DFT results

* C12H18Cd2Cl4N6Se2 (P-1): HSE06+D3 calculated band gap E_g 3.71 eV
* In5AlN4P2 (R3): PET-OMAD-S (machine-learned potential) formation energy per atom -0.07 eV/atom
* Al2Te2S3 (C2/m), on the lattice of Ga2Te2S3: rev-vdW-DF2 directionally averaged hole effective mass (harmonic mean) 0.231 m0
* Cs4ZnCdSb2H2 (Pm), -0.5% uniaxial strain along [001]: DFT-r2SCAN E(ε) − E(0) 0.053 meV per atom, applied uniaxial stress (σ > 0 for tension) -0.066 GPa